Ti2PtGe2 (space group P4/mbm, no. 127) / DFT (r2SCAN) / bulk modulus B: 162 GPa
Ir5CuAl4 (space group P4/mmm, no. 123) / SevenNet-0 (machine-learned potential) / bulk modulus B: 255 GPa
Ti2PdZn (space group I4/mmm, no. 139) / PET-MAD-S 1.6 (machine-learned potential) / bulk modulus B: 128 GPa
MgGa2GeN4 (space group I-42m, no. 121) / PET-OMat-S (machine-learned potential) / bulk modulus B: 155 GPa
Hg2PoTe (space group P4/mmm, no. 123) / hybrid DFT (HSE06) / bulk modulus B: 52 GPa
ZrNb2Pt (space group Ama2, no. 40) / PET-OMAD-S (machine-learned potential) / bulk modulus B: 173 GPa
Pt2BiSbAs2 (space group P2_1, no. 4) / SevenNet-l3i5 (machine-learned potential) / bulk modulus B: 103 GPa
MoW5Si2 (space group P-4m2) / PET-OMat-S (machine-learned potential) / bulk modulus B: 274 GPa
ordered La2Ru2Al0.5Ga0.5 (space group C2, no. 5) / DFT (r2SCAN) / bulk modulus B: 84 GPa
ordered InP0.8Sb0.2 (space group I-4m2, no. 119) / MACE-MPA-0 (machine-learned potential) / bulk modulus B: 60 GPa
Ba2SrO3 (space group Immm) / rigid-ion Morse (force field) / bulk modulus B: 62 GPa
RbAgAu2Se2 (space group C2/m, no. 12) / vdW-DF (remark: doubtful: it relaxed to a cell whose proportions differ from the given one's by over 8%) / bulk modulus B: 18 GPa
Co5GaB2 (space group Immm, no. 71) / MACE-MPA-0 (machine-learned potential) / bulk modulus B: 210 GPa
ZrBi (space group P4/nmm) / PET-OMAD-S (machine-learned potential) / bulk modulus B: 86 GPa
Cs4MgAsP (space group R3m, no. 160) / DFT (r2SCAN) / bulk modulus B: 12 GPa
PdAg2F5 (space group C2/c, no. 15) / SevenNet-l3i5+D3(BJ) (machine-learned potential) / bulk modulus B: 62 GPa